Simulation summary

DFT-r2SCAN predicts that pyrope garnet Mg₃Al₂Si₃O₁₂ (T = 300 K) has a lattice thermal conductivity κ_L of 3.3 W/m·K, an isotopically pure lattice thermal conductivity of 3.3 W/m·K, a phonon thermal conductivity κ_ph in grains of size 100 nm of 3.0 W/m·K, a lattice thermal diffusivity (D_lat) of 1.1 mm²/s and a specific-heat-weighted anharmonic phonon linewidth in percent of frequency of 3.8. When it is measured, the thermal conductivity is 3.18 W/(m K) (garnet (pyrope), polycrystal, 298 K).
r2SCAN+SOC gives orthorhombic Nb₅Ga₁₃ in Cmmm, #65 (remark: The undoped crystal's own electrons and holes change the coefficient by 10 μV/K or more up to 10²¹ per cm³ at 300 K, up to 10²¹ at 600 K and up to 10²¹ at 900 K, and the second set's often at heavier doping and lower temperature too. Those values hang on the overlap, and on giving electrons and holes the same relaxation time. HSE06 gives these bands no gap) an intrinsic S_aa(300 K) of 19 uV/K, an intrinsic S_aa(600 K) of 37 uV/K, an intrinsic S_aa(900 K) of 54 uV/K, a S_b (undoped, 300 K) of 13 uV/K, a S_b (undoped, 600 K) of 18 uV/K and a S_b (undoped, 900 K) of 24 uV/K.
r2SCAN+SOC gives LuFe6Sn6 in P6/mmm an orbital moment of Fe for c-axis magnetisation of 0.081 μ_B and an orbital moment μ_L of Fe for spins parallel to the a axis of 0.082 μ_B.
r2SCAN with HSE06 band edges predicts that Ta vacancy in Sr2InTaO6 in P21/c (in the growth that favours it most) has a formation energy at the VBM for charge state +3 of 2.61 eV, a formation energy at the VBM for charge state +2 of 3.70 eV, a formation energy at the VBM for charge state 0 of 7.25 eV, a formation energy at the VBM for charge state -1 of 9.00 eV and a formation energy at the VBM for charge state -2 of 11.46 eV.
r2SCAN with HSE06 band edges predicts that the Ga self-interstitial (Gaᵢ) in wolframite-type gallium tantalate (growth conditions giving the lowest defect formation energy) (remark: further charges may be stable) has a formation energy with the Fermi level at midgap of -0.58 eV.
r2SCAN+rVV10 gives a film of NbP(001) on ZnF₂(100) (remark: this method failed a lab check: work of separation) an interfacial work of separation of 1.03 J/m2.
DFT-r2SCAN predicts that tetragonal Ni₅Ir₄Si₄ in I4/m, #87 has an iridium electric field gradient (V_zz) of -8.56 ×10²¹ V/m², an EFG asymmetry parameter η at the Ir site of 0.77, an Ir NQCC (absolute value) of 169 MHz and a position of the highest-frequency peak in the iridium NQR spectrum of 92.4 MHz.
DFT-r2SCAN gives tetragonal SrHg₄F₁₀ in I4/m, #87 a mercury electric field gradient (V_zz) of 1.09 ×10²¹ V/m² and an EFG asymmetry parameter η at the Hg site of 0.78.
r2SCAN with HSE06 band edges gives K on Ba's site in NaBa3TaO6 in R-3c (in the growth that favours it most) a formation energy at the VBM for charge state 0 of 0.98 eV.
DFT-r2SCAN gives triclinic Bi₇O₄(PO₄)₄ in P-1, #2 an energy above the ground-state hull of 20 meV/atom, a cohesive energy per atom of 4.66 eV/atom and a formation energy with SOC of -1.773 eV/atom.
DFT-HSE06 gives a Rh-on-Sb antisite defect (Rh_Sb) in orthorhombic RhSbS₃ in Pnma, #62 an acceptor ionization energy (0/−) of 0.42 eV, an acceptor level (0/−) below E_c of 0.83 eV, a double acceptor level (−/2−) above E_v of 1.02 eV and a double acceptor level (−/2−) below E_c of 0.22 eV.
DFT-r2SCAN gives tetragonal V₂Ni₉Pt in P4/mmm, #123 a V NQCC (absolute value) of 0.095 MHz, a platinum electric field gradient (V_zz) of -3.77 ×10²¹ V/m² and an EFG asymmetry parameter η at the Pt site of 0.00.